1. L10 AuCu(110) surface, 4.0 Å thick film: GGA-PBEsol (remark: doubtful: it includes the strain energy of another functional's geometry) surface energy 1.45 J/m2
2. CsCl-type NiMn: vdW-DF2 density of states within about 0.2 eV of the Fermi level 0.750 states/eV per atom, spin polarisation near the Fermi level -69.81 %, largest spin moment on one atom 3.526 μB
3. 1T-TiSe2, two-dimensional crystal, layer count 2: DFT-LDA cleavage energy 0.31 J/m2
4. TaW in Cmmm, (010) surface, 9.3 Å film: GGA-PBE mean distance to the nearest neighbour 2.747 Å, distance between the film's outermost nuclei 6.972 Å, shortest distance between two atoms 2.701 Å
5. NbO in Pm-3m, (110) surface, 6.9 Å film: r²SCAN (remark: doubtful: it includes the strain energy of another functional's geometry) surface energy 2.74 J/m2
6. α-CsCl(110) surface, 8.6 Å thick film: DFT-LDA (remark: doubtful: it includes the strain energy of another functional's geometry) surface energy 0.28 J/m2
7. delafossite AgAlO2 in R-3m, (11-20) surface, 8.7 Å film: HSE06@PBE electron affinity 3.67 eV
8. VNbO4(100) surface in I-4m2, no. 119, 3.9 Å thick film: GGA-PBEsol density of states within about 0.2 eV of the Fermi level 0.478 states/eV per atom, spin polarisation near the Fermi level 90.52 %, largest spin moment on one atom 1.675 μB